First-principles data

Q: What does ωB97X-D3(BJ) give for gaseous Zr(NMe2)3(OSiH3)⁻ (doublet, anion of: tris(dimethylamido)(siloxo)zirconium) (remark: the ion is at best metastable)?
A: The minimum center–ligand bond length r(Zr–N) is 2.103 Å, the max. central atom-ligand distance d(Zr-N) is 2.124 Å, the distance between Zr and O is 2.078 Å, the smallest angle subtended at zirconium by two bonded nitrogen atoms is 99 degrees, the ∠(N–Zr–N)_max is 130 degrees and the narrowest N–Zr–O angle is 96 degrees.